Simulation summary

Q: What does optB88-vdW give for Co2Nb3W (P4/mmm)?
A: The DOS within ~0.4 eV of EF is 0.974 states/eV per atom.

Q: What does HSE12s give for Mg3Zn3S4Te2 (P3m1)?
A: The calculated largest energy gap near the Fermi level is 1.151 eV and the calculated gap between the highest occupied and lowest unoccupied levels is 1.151 eV.

Q: What does r2SCAN+D3(BJ) give for a 2D sheet of S4TeZr (P2/m) (2-layer stack)?
A: The energy of cleavage is 0.3 J m⁻².

Task: estimate the r2SCAN+SOC result for titanium on the zirconium site (Ti_Zr) (8-fold site) in Pb3TeZr5 (P63/mcm) (1/20 substitution) (remark: doubtful: it includes the strain energy of another functional's geometry).
Answer: substitutional energy 0.7 eV

Q: What does HSE06 give for the (010) facet of GeSi2Ti2V (Cmmm) (t_film = 10.7 Å)?
A: The calculated bandgap energy is 0.0 eV.

Task: estimate the HSE06 result for a (10-10) film of Y3Ni2CuAl3 (about 12 Å thick (on the ordered crystal's own axes)).
Answer: electron work function 3.0 eV

Task: estimate the BLYP result for the (101) facet of Co2CsS2 (I4/mmm) (t_film = 3.6 Å).
Answer: DOS within ~0.2 eV of EF 0.756 states/eV per atom, electron spin polarization in an energy window around EF -45.20 % and maximum local spin moment 1.117 μ_B

Task: estimate the BEEF-vdW result for Al2CuRu3 (P-3m1) (remark: doubtful: it includes the strain energy of another functional's geometry).
Answer: formation enthalpy -0.3 eV per atom

Q: What does PBEsol give for manganese on the iridium site (Mn_Ir) (next to 12 Ir) in Ir7Ni (Fm-3m) (1/28 substitution)?
A: The DOS within ~0.4 eV of EF is 1.148 states/eV per atom, the electron spin polarization in an energy window around EF is 1.92 %, the total spin magnetic moment of the cell is 8.946 μ_B and the maximum local spin moment is 1.679 μ_B.

Q: What does OFR2 give for a 2D sheet of NiSSe (R-3m) (1 ML) (remark: doubtful: it includes the strain energy of another functional's geometry)?
A: The formation enthalpy is -0.3 eV per atom.

Task: estimate the PET-OMat-S (machine-learned potential) result for Li substituting for Ag in AgAl6 (R-3m) (1 in 4).
Answer: substitutional energy -0.5 eV

Q: What does r2SCAN+D3(BJ) give for a neutral Se vacancy (next to 1 Cd and 3 Zn) in Cd2Zn3SSe4 (C2) (40-atom cell, from the pure elements)?
A: The formation energy is 3.5 eV.

Q: What does r2SCAN give for the (11-20) surface of MgPbSSe (P-6m2) (4.0 Å film)?
A: The surface energy σ is 0.2 J m⁻².

Q: What does PBEsol give for Fe8ScTi3 (R3m) (remark: doubtful)?
A: The DOS within ~0.4 eV of EF is 1.056 states/eV per atom, the electron spin polarization in an energy window around EF is -10.15 % and the maximum local spin moment is 1.671 μ_B.

Task: estimate the PET-MAD-S 1.6 (machine-learned potential) result for GeRu10Si (C2/m).
Answer: cell volume per atom 14 Å^3/atom

Q: What does r2SCAN give for neutral antisite phosphorus on the copper sublattice (P_Cu) in CoCuP2Sr2 (P-6m2) (calculated in a cell of 24 atoms)?
A: The average outward displacement of the defect's nearest neighbors is 0.163 Å and the greatest distance moved by any host atom is 0.163 Å.

Q: What does BLYP give for N substituting for O (4-fold site) in NaMnGe2O6 (C2/c) (8.33% N) (remark: doubtful)?
A: The calculated largest energy gap near the Fermi level is 0.378 eV.

Task: estimate the r2SCAN result for the (100) facet of LaPt (Cmcm) (t_film = 5.9 Å).
Answer: surface energy σ 1.2 J m⁻²

Q: What does r2SCAN give for cadmium on the copper site (Cd_Cu) (4-fold site) in Cu3InO6 (Cmmm) (1/9 substitution)?
A: The DOS within ~0.4 eV of EF is 0.259 states/eV per atom, the electron spin polarization in an energy window around EF is -14.94 %, the total spin magnetic moment of the cell is 10.78 μ_B and the maximum local spin moment is 0.940 μ_B.

Q: What does PBEsol give for a neutral Zr vacancy (next to 4 C and 2 N) in Zr3Nb5C4N4 (P1) (32-atom cell, from the pure elements)?
A: The formation energy is 5.5 eV.

Q: What does HSE06 give for N3Ni2OPr2 (Fmmm)?
A: The maximum local spin moment is 1.796 μ_B.

Task: estimate the r2SCAN+rVV10 result for BaBi2O4 (R-3m).
Answer: harmonic mean of the directional hole effective masses 1.211 m0

Q: What does HISS give for a neutral La vacancy in La2Ni9Si (Cmmm) (36-atom cell)?
A: The DOS within ~0.4 eV of EF is 0.474 states/eV per atom.

Q: What does vdW-DF3-opt2 give for cadmium on the zinc site (Cd_Zn) (site 1 of 5) in Mg3Se4Te4Zn5 (Pm) (1/10 substitution) (remark: doubtful: it includes the strain energy of another functional's geometry)?
A: The substitutional energy is 0.1 eV.